Computed values

non-crystalline InGaZnO4, O atom (bonded to 3 In and 1 Zn; 3.56 Å from the defect) (the higher in coupling of 2 such) at interstitial H (charge -1; as H on metal; nearest metals In at 1.7 Å, Ga at 1.9 Å, Ga at 2.9 Å, In at 3.4 Å and In at 3.5 Å) by LAK on r2SCAN geometries (remark: such values missed their lab check; a learned potential made the glass; usually not the lowest form at this charge) → nuclear quadrupole coupling constant C_Q of ¹⁷O 2.94 MHz